beta-WP2, Zr_W center, 1 of 12 replaced by DFT-HSE06 => substitution energy -1.03 eV
ordered Mg0.2Cd0.8S0.6Te0.2Se0.2 [Pm, monoclinic] by PET-OMAD-S (machine-learned potential) => bulk modulus 52 GPa
ordered InSb0.25P0.75 [P-43m, cubic] by DFT-r2SCAN => hole mass (harmonic mean over directions) 0.091 m_e, shear modulus (Hill average) 30.47 GPa, Young's modulus (Hill average) 78.31 GPa, energy of mixing from InP and InSb in the F-43m structure 45.67 meV/atom, Poisson's ratio (Hill average) 0.285, Vickers hardness (empirical estimate) 4.600 GPa
Y6MoSb2 [P-62m], (10-10) surface, 21.0 Å film by DFT-r2SCAN => work function 2.88 eV
ordered Na0.5Li0.5NbSe2 [P-3m1, trigonal], (10-10) slab, thickness t = 9.1 Å by DFT-PBEsol => work function 4.09 eV
HfNbCSn [P6_3mc, hexagonal] by DFT-HSE06 (remark: doubtful: it includes the strain energy of another functional's geometry) => formation energy -0.69 eV per atom
Ga3PtNb2 [P6_3/mmc, hexagonal], (10-10) slab, thickness t = 13.4 Å by BEEF-vdW (remark: doubtful: it includes the strain energy of another functional's geometry) => surface energy 1.63 J/m²
InCuS2, film, in (010) orientation,, thickness t ≈ 8 Å (ordered-cell indices), Te substitution at the outermost S sites by DFT-HSE06 => calculated smallest direct gap 1.947 eV
PtNi2Cu3 [Cm], neutral Pt-on-Cu antisite (site 3 of 3), 36-atom cell by DFT-PBEsol (remark: doubtful: the cells may be in different spin or electronic states, so their differences needn't come from the stated change) => density of states within about 0.4 eV of the Fermi level 1.168 states/eV per atom, net spin moment of the cell 0.697 μB
ordered Hf0.5ZrTi0.5CN [C2/m, monoclinic] by r²SCAN+SOC => density of states within about 0.4 eV of the Fermi level 0.302 states/eV per atom
Zn5HgSe2Te4 [P3, trigonal] by DFT-HSE06 (remark: doubtful: it includes the strain energy of another functional's geometry) => formation energy -0.60 eV per atom
SrBeAsH [P4/nmm], neutral Be vacancy, 32-atom cell, from the pure elements by DFT-HSE06 (remark: doubtful: it includes the strain energy of another functional's geometry) => formation energy 2.11 eV
PdCuLaSb2 [Cmme, orthorhombic], Si_Sb center (4-fold site), 1 of 12 replaced by DFT-HSE06 => density of states within about 0.4 eV of the Fermi level 0.315 states/eV per atom
Ni4Co2Zr [I4/mmm, tetragonal], (101) slab, thickness t = 7.3 Å by DFT-r2SCAN => density of states within about 0.2 eV of the Fermi level 0.988 states/eV per atom, spin polarisation near the Fermi level -55.95 %, largest spin moment on one atom 1.954 μB
YScAs [P4/nmm], (101) surface, 10.8 Å film by optB86b-vdW => density of states within about 0.2 eV of the Fermi level 1.290 states/eV per atom
ReO3-type ZrCaF6 by OFR2 (remark: doubtful: it includes the strain energy of another functional's geometry) => formation energy -3.80 eV per atom
NiTa2Ge [P2_1/m, monoclinic] by DFT-PBEsol => bulk modulus 220 GPa
TiNb8 [I4/mmm], Mo substituting for Nb (next to 6 Nb and 2 Ti), 1 in 24 by DFT-HSE06 => substitution energy -0.33 eV
MoTa3 [I4/mmm, tetragonal], (100) slab, thickness t = 9.2 Å by r²SCAN+SOC => density of states within about 0.2 eV of the Fermi level 1.052 states/eV per atom
HfSn2S6, Bi substituting for Sn in a sheet, 1 in 8 by TM (remark: doubtful) => net spin moment of the cell 0.500 μB, largest spin moment on one atom 0.046 μB
CuCsBr3 [I4/mmm, tetragonal], (100) slab, thickness t = 7.3 Å by DFT-PBEsol => electron affinity 5.53 eV
Zn4IrSc5 [P4/mmm, tetragonal], (101) slab, thickness t = 12.8 Å by BLYP (remark: doubtful: it includes the strain energy of another functional's geometry) => surface energy 1.39 J/m²
rocksalt ScS [Fm-3m, cubic] by OFR2 => density of states within about 0.4 eV of the Fermi level 0.539 states/eV per atom
Cu5Mg [P6/mmm, hexagonal], V_Cu^0 center (12-fold site), 36-atom cell, Cu-rich growth conditions by DFT-PBEsol => formation energy 1.05 eV
Pb4Sn2S3Se3 [P1], In substituting for Sn (next to 2 S and 4 Se), 1 in 4 by OFR2 (remark: doubtful: it includes the strain energy of another functional's geometry) => substitution energy 0.06 eV
Sn2ZnNi4Y [R-3m, rhombohedral], (11-20) slab, thickness t = 8.4 Å by DFT-HSE06 => calculated band gap 0.00 eV
CrSeBr [P3m1, trigonal], two-dimensional structure, N = 2 layers by rVV10 (remark: doubtful) => electron affinity 4.21 eV
BiLiF4 [I4_1/a, tetragonal], O_F center, 1 of 16 replaced by DFT-r2SCAN => net spin moment of the cell 1 μB, largest spin moment on one atom 0.419 μB
BiInAg [Immm, orthorhombic] by PET-OMat-S (machine-learned potential) => volume 26.0 Å³ per atom
Ta2ZrSiC4 [P3m1, trigonal], (11-20) slab, thickness t = 6.7 Å by DFT-r2SCAN => electron affinity 3.48 eV
CuRuY [C2/m, monoclinic], Ca_Y center, 1 of 12 replaced by DFT-HSE06 => substitution energy 0.73 eV
SrTe [P63/mmc], (10-10) surface, 15.9 Å film by DFT (LDA) (remark: doubtful: it includes the strain energy of another functional's geometry) => surface energy 0.52 J/m²